Calculated properties

[r2SCAN] La2AuIn2 in C2/m, #12: shear modulus = 26.1 GPa, Young's modulus = 68.5 GPa, Poisson ratio = 0.31, density = 8.17 g/cm³, hydrostatic bulk modulus = 59.8 GPa, universal anisotropy index = 0.24
[r2SCAN] Hf3Ti3Al2 in Pmmm: shear modulus = 63.4 GPa, Young's modulus = 158 GPa, Poisson ratio = 0.25, density = 8.25 g/cm³, hydrostatic bulk modulus = 104 GPa, universal anisotropy index = 0.91
[r2SCAN] ScMgPdCu in F-43m: shear modulus = 36.2 GPa, Young's modulus = 96.8 GPa, Poisson ratio = 0.34, density = 6.02 g/cm³, hydrostatic bulk modulus = 99.2 GPa, universal anisotropy index = 0.36
[r2SCAN] Zr2Nb2Au in I4/mmm: shear modulus = 44.2 GPa, Young's modulus = 120 GPa, Poisson ratio = 0.36, density = 9.59 g/cm³, hydrostatic bulk modulus = 142 GPa, universal anisotropy index = 0.14